{"compound": "As substituting for Si at the coincidence interface of Si-terminated CoSi2(111) with Ta-terminated WC-type TaN(0001)", "system": "one solute atom per 0.86 nm², matched at 7:12 surface cells, rotated by 10.9°, TaN strained by -2.2% and -2.2%", "method": "PBEsol", "remark": "the same calculation in r2SCAN missed its lab check; an idealized interface, with no sites tried inside the TaN; the conductor would break within itself first", "Rice-Wang change in the work of separation per solute atom (negative if embrittling) (solute on the TaN fracture surface) [eV]": -0.94}